Computed values

We ran r²SCAN on the (101) facet of tetragonal ZrV₂Ga₄ (space group #139) (8.0 Å thick layer) and found that its ⟨dNN⟩ is 2.546 Å, its film thickness measured between the outermost atomic centers is 6.508 Å and its minimum atomic pair distance r_min is 2.369 Å.